Computed values

* RhLi2Na2O4 [#12]: r2SCAN heat of formation -1.57 eV per atom
* Nb3ZrO6 [#148]: PBEsol heat of formation -2.75 eV per atom
* Pd2PtTe3Se3 [#156]: MACE-MPA-0 (machine-learned potential) heat of formation -0.35 eV per atom
* Sr3Al3Ge2TaO14 [#150]: PBEsol heat of formation -2.80 eV per atom
* Fe2SrO6 [#193]: PBEsol (remark: not the ground state) heat of formation -1.64 eV per atom
* Cd5V4O12 [#15]: PBEsol heat of formation -1.71 eV per atom
* carbon diselenide (CSe2) [#164]: optB88-vdW heat of formation 1.36 eV per atom
* CuCo3Mo3 [#160]: PBEsol heat of formation 0.28 eV per atom
* Pb3SiC [#46]: LDA (remark: doubtful: it includes the strain energy of another functional's geometry) heat of formation 0.51 eV per atom
* Co5Fe2 [#166]: r2SCAN heat of formation 0.00 eV per atom
* Hf3PtSe8 [P-3m1]: LDA (remark: doubtful: it includes the strain energy of another functional's geometry) heat of formation -1.08 eV per atom
* Ag2LaSbTe3S [Pm]: HSE06 heat of formation -0.70 eV per atom
* C26H10N4S4 [#2]: rVV10 heat of formation 0.08 eV per atom
* In7AsSb6 [#119]: PET-OMAD-S (machine-learned potential) heat of formation -0.09 eV per atom
* Fe2BaP4O14 [#15]: r2SCAN (remark: not the ground state; doubtful: it includes the strain energy of another functional's geometry) heat of formation -2.44 eV per atom
* AuAg2CsS2 [#15]: r2SCAN heat of formation -0.57 eV per atom